Simulation summary

compound  space group  case  functional  remark  result
ZrFeCoGa  F-43m  -  GGA-PBEsol  -  formation enthalpy -0.42 eV atom⁻¹
InIrSr  Pnma, #62  -  vdW-DF-cx  -  electronic density of states near the Fermi level (within about 0.4 eV) 0.458 states/eV per atom
KNaRbSb  P-6m2, #187  -  SCAN  -  atomic volume 39.3 Å3/atom
C6H22Br4N2Sn  P-1  -  HSE06+D3(BJ)  -  calculated energy gap 5.15 eV
GaNi2PtSc4  R-3m, #166  -  TM  doubtful: it includes the strain energy of another functional's geometry  formation enthalpy -0.67 eV atom⁻¹
Ag3S4TlZr  P-43m, #215  (001)-plane biaxial strain: +1%  r²SCAN  -  atomic volume 27.7 Å3/atom
Cd2SeTe  P-4m2, #115  +3% axial strain along [100] at fixed cross-section  r²SCAN  without LO-TO splitting  highest phonon wavenumber at q = 0 (without LO–TO splitting) 157 cm⁻¹
CoCr6Nb2NiZr2  P2/m, #10  -  HSEsol  -  atomic volume 13.5 Å3/atom
Ca3GdNP2  Immm  -  HSEsol  -  maximum atom-resolved spin moment 6.872 μ_B
GeMg2SiSr2  Ima2, #46  -  r2SCAN+SOC  -  electronic density of states near the Fermi level (within about 0.4 eV) 0.081 states/eV per atom
Ag2Pd5Te  I4mm, #107  under uniaxial strain of -2.4% in the [001] direction  r²SCAN  -  average transverse strain 1.182 %
TiPt2Se3Te3  P31m  -1.2% biaxial strain in the (0001) plane  LDA  -  calculated smallest direct gap 0.247 eV
Bi3S3Sb  P2_1/m, #11  -  GGA-PBEsol  -  atomic volume 29.8 Å3/atom
Ga4Rh2Zr3  P-6, #174  -  r²SCAN  -  lattice parameter a 6.937 Å; c lattice constant 3.709 Å; density 8.146 g/cc; nearest-neighbor distance averaged over all atoms 2.652 Å; distance from zirconium to the closest atom in its first coordination shell 2.779 Å; maximum first-shell bond length around zirconium 3.105 Å
B3N2P  Fmm2, #42  -  rev-vdW-DF2  doubtful: the gap is so narrow that the bands may be inverted  hole eff. mass (directional harmonic avg.) 0.458 m_e
GaInO8Ta2  Cm, #8  -  PET-OMat-S (machine-learned potential)  -  min. optical phonon freq. at Γ (imag. as negative) 74.21 cm⁻¹